| formula | theory | remark | formation energy (against Ir(s), HF(g) and H2(g)) [eV] |
|---|---|---|---|
| IrF on the (111) surface of iridium | optB88-vdW//rev-vdW-DF2 | the same calculation in rev-vdW-DF2 missed its lab check | 0.57 |